First-principles data

At the r²SCAN level, CaTh4(AsO4)6 (C2) shows a heat of formation of -2.5 eV per atom. According to r²SCAN, Ag2AuSc2GaO6 (P-3m1, no. 164) has a heat of formation of -2.1 eV per atom. At the r²SCAN level, AcBi12Sc11O36 (P1, no. 1) shows a heat of formation of -2.5 eV per atom. According to HSE, YIn2B3O9 (C2/c, no. 15) has a heat of formation of -2.4 eV per atom.